According to r²SCAN, AgH6Rb2Rh (P-3m1, no. 164) (-1.5% biaxial strain in the (0001) plane) has an E_strained − E_unstrained of 1.111 meV per atom and a mean biaxial stress (tension positive) of -0.754 GPa.
At the SevenNet-0 (machine-learned potential) level, AlGaInN3 (Cm, no. 8) (+1.6% biaxial strain in the (010) plane) shows an E_strained − E_unstrained of 6.858 meV per atom and a mean biaxial stress (tension positive) of 5.348 GPa.